| Compound | Symmetry | Theory | Result |
|---|---|---|---|
| MgZn2-type TiZn2 | - | r²SCAN | incompressibility 118 GPa |
| Rb2BrClF8 | Immm, No. 71 | r²SCAN | Br quadrupolar coupling magnitude 1170 MHz; Br NQR frequency ν_NQR (highest line) 585 MHz; chlorine electric field gradient (V_zz) -76.5 ×10²¹ V/m²; electric field gradient asymmetry η at the chlorine nucleus 0.00; Cl quadrupolar coupling magnitude 151 MHz; Cl NQR frequency ν_NQR (highest line) 75.6 MHz |
| Pd6Ag2Sn | C2/m, No. 12 | r²SCAN | average interband contribution to Im(ε) in the 800–2500 nm range 37 |
| TbZrSb | I4/mmm, No. 139 | r²SCAN+rVV10 | shortest Zr–Zr distance 3.01 Å; d_NN(Zr–Sb) 3.06 Å; d_NN(Tb–Sb) 3.10 Å |
| Na2NiIO6 | C2/m, No. 12 | r²SCAN | average Bader charge of Na 0.89 e; average Bader charge of Ni 1.55 e; average Bader charge of I 3.68 e; average Bader charge of O -1.17 e |
| YFe2GeC | Cmcm | r²SCAN | shear modulus of elasticity 77.1 GPa; Young's modulus 194 GPa; Poisson ratio 0.26; mass density 6.67 g/cm³; bulk modulus (K) 136 GPa; A^U 0.32 |
| CsRbGeTe2Se | C2/m, No. 12 | r²SCAN+rVV10 | ΔH_f -0.86 eV/atom |
| HfNi5B2 | Immm, No. 71 | r²SCAN | shear modulus of elasticity 117 GPa; Young's modulus 303 GPa; Poisson ratio 0.29; mass density 9.93 g/cm³; bulk modulus (K) 244 GPa; A^U 0.74 |
| lithium rhodanide | Pnma, No. 62 | r²SCAN | C 2p orbital occupancy per atom 2.1; C 2p-band center vs. VBM (occupied states) -4.62 eV; N 2p orbital occupancy per atom 3.8; N 2p-band center vs. VBM (occupied states) -4.01 eV; S 3p orbital occupancy per atom 4.3; S 3p-band center vs. VBM (occupied states) -2.51 eV |
| Sr8Ag2In | C2/m | r²SCAN | silver electric field gradient (V_zz) -1.98 ×10²¹ V/m²; electric field gradient asymmetry η at the silver nucleus 0.24; indium electric field gradient (V_zz) 1.38 ×10²¹ V/m²; electric field gradient asymmetry η at the indium nucleus 0.06; In quadrupolar coupling magnitude 25.7 MHz; In NQR frequency ν_NQR (highest line) 4.28 MHz |
| Ni2HfSe3 | P2_1/m, No. 11 | r²SCAN+rVV10 | largest spin magnetic moment in an atom-centered sphere 0.82 μB |
| La2ZnPtO6 | R-3, No. 148 | r²SCAN | V/N 12.5 Å^3/atom |